Simulation summary

Formula	Space group	Method	Remark	net magnetization [μ_B/atom]	expt.
La3Ni4P4O2	I4/mmm	r2SCAN meta-GGA	-	0.00	-
Bi4Mn3ScO12	C2	r2SCAN meta-GGA	the magnetic order is undecided	0.60	-
K2Mg2Si2O7	P-31m	r2SCAN meta-GGA	-	0.00	-
Cu7Ge	Pmmn	r2SCAN meta-GGA	-	0.00	-
ScTl3	Pm-3m	r2SCAN meta-GGA	-	0.00	-
PdIn24As7Se48	P1	r2SCAN+rVV10	the magnetic order is undecided	0.01	-
Lu2IrIn	Fm-3m	r2SCAN meta-GGA	-	0.00	-
LuAgPb	P-62m	r2SCAN meta-GGA	-	0.00	-
Lu16Cu15MoO48	P-1	r2SCAN+U	-	0.01	-
Mg16Sn16SbAs16P15	C2	HSEsol	-	0.00	-
Li4OCl2	I4/mmm	r2SCAN meta-GGA	-	0.00	-
BiCu8In7Se8S8	C2	r2SCANh	-	0.00	-
Sr11ZnV24O72	Pm	r2SCAN meta-GGA	-	0.00	-
NaCuMg28Al2O32	Cmmm	r2SCANh	-	0.00	-
PrCoC2	Cc	r2SCAN meta-GGA	4f moments left out; the magnetic order is undecided	0.00	-
Ba2ZnSb2	Ibam	r2SCAN+rVV10	-	0.00	-
ZnRuO4	I-4	r2SCAN meta-GGA	-	0.00	-
Y4Bi8Ta3PO28	P2/m	r2SCANh	-	0.00	-
ScHfB4	Pmmm	r2SCAN meta-GGA	-	0.00	-
MnNiSi	Pnma	r2SCAN meta-GGA	-	1.02	saturation moment per atom 0.837 μB (orthorhombic Co2P type, powder, Faraday method)
Na2PdS2	Cmc21	r2SCAN meta-GGA	-	0.00	-
LiSbSe2	C2/c	r2SCAN+rVV10	-	0.00	-
Li2CaSiSe4	I-42m	r2SCAN+rVV10	-	0.00	-
Ga3AlO6	R-3	HSE06 hybrid DFT	-	0.00	-
K2LiAlP2	Ibam	HSE06 hybrid DFT	-	0.00	-
BaMo(PO4)2	P-1	r2SCAN+U	-	0.00	-
Mn2Fe3Ge	I4_1/amd	r2SCAN meta-GGA	-	2.40	-
InGa2AlO6	C2/m	r2SCAN+rVV10	-	0.00	-
Sc16MnAl47	I4/mmm	r2SCAN meta-GGA	-	0.06	-
Al15RuW8O48	P312	HSE06 hybrid DFT	the magnetic order is undecided	0.01	-
Lu6N5	C2/m	r2SCAN meta-GGA	-	0.00	-
GaTaO4	C2/m	r2SCAN meta-GGA	-	0.00	-